silicon (100) (clean p(2×2) buckled-dimer starting surface, added fluorine coverage 13.5 nm⁻²), one impact of a neutral 50 eV Ar atom, incidence angle 0° from the normal, aiming point displaced 0.1 Å from the centre of the widest gap between the outermost atoms, closest approach of the incident line 1.44 Å to F 0.5 Å down and 0.89 Å to Si 3.5 Å down from the top, substrate temperature 0 K, depths taken below the uppermost host atom, with negative values above it by r2SCAN molecular dynamics (remark: one trajectory, not a mean) => potential energy change at 26.8 fs 4.71 eV, potential energy change at 31.4 fs 7.90 eV, potential energy change at 39 fs 24.05 eV, potential energy change at 95.3 fs 23.95 eV, potential energy change at 221.3 fs 18.71 eV, potential energy change at 347.3 fs 16.38 eV
m-hafnium oxide, complex formed by a magnesium-on-hafnium substitution and copper in an interstitial position, charge +2, spin 1/2, about C1 symmetry, nucleus: Hf with 7 O at 2.03 to 2.26 Å, 2.12 Å from the atom with the most spin by r2SCAN on HSE06 geometries (remark: hardly checked against measurements for such a metal; the isotropic part lacks core polarization) => isotropic hyperfine coupling constant of ¹⁷⁷Hf -19.7 MHz, ¹⁷⁷Hf anisotropic hyperfine parameter b (A∥ = a + 2b) -0.50 MHz
O/Cu(111) at a coverage of 4.6 atoms/nm², recoil ejection of CuO from the surface, single trajectory, E_recoil = 7.869 eV, whole-group kick of CuO (shared ligands counted) outward along the surface normal, 9 Cu-Cu + 2 O-Cu anchoring bonds, Cu depth 1.10 Å below the highest atom, 0.66 nm² cell at 0 K by r2SCAN molecular dynamics => z(13.34 fs) − z(0) for CuO 0.570 Å, z(26.01 fs) − z(0) for CuO 1.05 Å, z(41.71 fs) − z(0) for CuO 1.55 Å, z(61.47 fs) − z(0) for CuO 2.05 Å, z(81.3 fs) − z(0) for CuO 2.57 Å, z(99.22 fs) − z(0) for CuO 3.01 Å
Ni2Al3 [P-3m1], Na on Al's site, the lowest of the inequivalent sites by r²SCAN => Bader charge on Na 0.73 e, magnetic moment on the Na atom 0 μB, Ω_rel 7.4 Å^3, nearest Na–Ni separation 2.52 Å, nearest Na–Al separation 2.76 Å
gaseous MnBr2, name: manganese dibromide by binary-encounter-Bethe (BEB) theory on G0W0 levels//ωB97X-D3(BJ) (remark: not checked against measurements) => Maxwellian-averaged ionization rate coefficient at an electron temperature of 2 eV 3.9e-16 m³/s, Maxwellian-averaged ionization rate coefficient at an electron temperature of 3 eV 3.2e-15 m³/s, Maxwellian-averaged ionization rate coefficient at an electron temperature of 5 eV 2e-14 m³/s, Maxwellian-averaged ionization rate coefficient at an electron temperature of 10 eV 9.6e-14 m³/s
β-silicon nitride, complex formed by a boron-on-silicon substitution and a carbon-on-silicon substitution, μ_tot(q = +1) = 2 μB, μ_tot(q = 0) = 1 μB, q = 0 in a metastable atomic configuration by HSE06 => charge-state transition level (0/+1) referenced to the VBM 0.86 eV, charge-state transition level (0/+1) under the CBM 4.91 eV
reaction TiBr* → Ti* + Br* on Si/Ti-terminated C54-TiSi2(131) (axes a < b < c) by optB88-vdW//rev-vdW-DF2 (remark: this method puts whole depositions too far uphill) => reaction energy at infinite separation of the adsorbed species 0.61 eV
hydroxylated β-Ga2O3(010) with 5.8 terminal and 5.8 bridging OH/nm², reaction OH* + H2S → SH* + H2O (surface group's replacement), 1.37 nm² supercell by r2SCAN+rVV10 => d(Ga-S) of the new bond, product 2.28 Å